Calculated properties

Zr-Cd compound Zr₅Cd (Cmmm) | PET-OMat-S (machine-learned potential) | bulk modulus B_0 81 GPa
Pd2Ga2Al (P-3m1) | PET-OMat-S (machine-learned potential) | bulk modulus B_0 108 GPa
Ti-Ga compound Ti₃Ga₅ (Pmmm) | hybrid DFT (HSE06) | bulk modulus B_0 119 GPa
TiCuAl2 (I-4m2) | hybrid DFT (HSE06) | bulk modulus B_0 115 GPa
magnesium bismuth sulfide (Mg₂BiS) (R3̄m) | SevenNet-l3i5 (machine-learned potential) | bulk modulus B_0 53 GPa
platinum aluminum gallium germanide (Pt₄Al₃GaGe₄) (P4̄3m) | DFT (PBEsol) | bulk modulus B_0 136 GPa
yttrium scandium carbide (Y₃ScC₂) (R3̄m) | hybrid DFT (HSE06) | bulk modulus B_0 72 GPa
Cs2ZnCl4 (I4/mmm) | PBEsol+D3(BJ) | bulk modulus B_0 26 GPa
BaSrSeTe (R3m) | PET-MAD-S 1.6 (machine-learned potential) | bulk modulus B_0 37 GPa
Hf₃SSe₅ (P31m) | rVV10 | bulk modulus B_0 36 GPa
Ti-Mn-Al-Ga compound TiMnAlGa (I4/mmm) | DFT (r2SCAN) (remark: doubtful) | bulk modulus B_0 106 GPa
lanthanum platinum phosphide (LaPtP) (P6̄m2) | DFT (PBEsol) | bulk modulus B_0 126 GPa
sodium scandium bismuth oxide (NaSc₂BiO₆) (R3) | optPBE-vdW | bulk modulus B_0 115 GPa
hafnium cobalt boride (HfCo₂B₂) (I4/mmm) | PET-OMat-S (machine-learned potential) | bulk modulus B_0 246 GPa
lanthanum platinum germanide (LaPtGe₃) (I4mm) | DFT (PBEsol) | bulk modulus B_0 107 GPa
Zr₂HgI₂Br₂ (C2/m) | DFT (PBEsol) | bulk modulus B_0 15 GPa
Pt-Cd-Ag compound Pt₃CdAg (P2/m) | DFT (r2SCAN) | bulk modulus B_0 191 GPa
strontium cadmium fluoride (SrCd₂F₆) (P3̄1m) | DFT (PBEsol) | bulk modulus B_0 60 GPa
cobalt zinc silicide (CoZnSi) (P2₁/m) | MACE-MPA-0 (machine-learned potential) | bulk modulus B_0 117 GPa
PdCuSbO (P4/nmm) | hybrid DFT (HSE06) | bulk modulus B_0 55 GPa
Ga4AlN4As (I-4m2) | hybrid DFT (HSE06) | bulk modulus B_0 159 GPa
manganese indium boride (Mn₂InB₂) (Cmmm) | PET-OMat-S (machine-learned potential) | bulk modulus B_0 153 GPa
potassium yttrium indium bromide (KYIn₂Br₆) (R3) | DFT (PBEsol) | bulk modulus B_0 13 GPa
Li₃YSc₂S₃Te₃ (P31m) | DFT (PBEsol) | bulk modulus B_0 44 GPa